First-principles data

- Sn2Ge4SeTe5 (P3m1, #156): r2SCAN Debye characteristic temperature from elastic data 201.0 K
- HfTi2N2 (Immm, #71): PBEsol Debye characteristic temperature from elastic data 593.6 K
- Sn4CdTe5 (I4/m, #87): PBEsol Debye characteristic temperature from elastic data 202.8 K
- CaInP (P3m1): PBEsol Debye characteristic temperature from elastic data 294.2 K